Computed values

tetragonal C5 Sc8 Si1 [I-4]
functional: DFT (LDA)
remark: doubtful: it includes the strain energy of another functional's geometry
E_mix (ref. Sc4C3 and Sc4Si3, both I-43d): 130.6 meV per atom

Sc8Si5C [I-4]
functional: DFT-HSE06
remark: doubtful: the cell and its end members may not have kept one structure
E_mix (ref. Sc4C3 and Sc4Si3, both I-43d): 85.23 meV per atom